Simulation summary

amorphous oxide of In and Ga in the atomic ratio 1:5, Ga atom (bonded to 5 O; 3.66 Å from the defect) at an O vacancy holding one H (charge -1; as H on metal; the missing O was bonded to 1 In and 2 Ga; nearest metals Ga at 1.6 Å, Ga at 2.0 Å, In at 2.2 Å, Ga at 3.3 Å and Ga at 3.3 Å) | DFT-r2SCAN (remark: such values missed their lab check; a learned potential made the glass; metals trap two of the electrons, and in HSE06 such forms are almost never as stable as charge +1) | ⁷¹Ga quadrupole coupling constant (C_Q) -12.3 MHz | quadrupolar asymmetry 0.04
amorphous oxide of Ga and Zn in the atomic ratio 5:1, Ga atom (bonded to 4 O; 3.28 Å from the defect) at an O vacancy (charge 0; the missing O was bonded to 2 Ga and 1 Zn; nearest metals Ga at 1.6 Å, Ga at 1.7 Å, Zn at 2.6 Å, Ga at 3.0 Å and Ga at 3.3 Å) | DFT-r2SCAN (remark: such values missed their lab check; a learned potential made the glass) | ⁷¹Ga quadrupole coupling constant (C_Q) 18.3 MHz | quadrupolar asymmetry 0.31
Ga2O3 in the amorphous state, Ga atom (bonded to 4 O; 3.01 Å from the defect) at an O vacancy holding two H (charge +2; as one H on metal and a hydroxyl; the missing O was bonded to 3 Ga; nearest metals Ga at 1.8 Å, Ga at 1.9 Å, Ga at 2.3 Å, Ga at 3.0 Å and Ga at 3.7 Å) | HSE06 on r²SCAN geometries (remark: such values missed their lab check; a learned potential made the glass) | ⁷¹Ga quadrupole coupling constant (C_Q) 15.0 MHz
amorphous InGaZnO_x (In/Ga/Zn molar ratio 1/4/1), Ga atom (neighbours O at 1.82, 1.82, 1.88 and 1.91 Å; nearest metal Ga at 2.83 Å; 2.61 Å from the defect) at interstitial H (charge +1; as a hydroxyl; nearest metals Zn at 2.4 Å, Ga at 2.6 Å, In at 2.7 Å, Ga at 2.9 Å and Ga at 3.3 Å) | HSE06 on r²SCAN geometries (remark: such values missed their lab check; a learned potential made the glass) | ⁷¹Ga quadrupole coupling constant (C_Q) -22.5 MHz | quadrupolar asymmetry 0.55
amorphous oxide of In and Ga in the atomic ratio 1:2, Ga atom (bonded to 4 O at 1.78 to 1.84 Å), non-defective cell, melt-quench realization 3 | DFT-r2SCAN (remark: such values missed their lab check; a learned potential made the glass) | ⁷¹Ga quadrupole coupling constant (C_Q) -18.4 MHz | quadrupolar asymmetry 0.74
amorphous oxide of Ga and Zn in the atomic ratio 1:1, Ga atom (bonded to 4 O; 3.34 Å from the defect) at an O vacancy (charge +2; the missing O was bonded to 2 Ga and 1 Zn; nearest metals Ga at 2.7 Å, Ga at 3.2 Å, Ga at 3.3 Å, Zn at 3.4 Å and Ga at 3.5 Å) | HSE06 on r²SCAN geometries (remark: such values missed their lab check; a learned potential made the glass; includes a lasting rearrangement of the glass) | ⁷¹Ga quadrupole coupling constant (C_Q) 26.5 MHz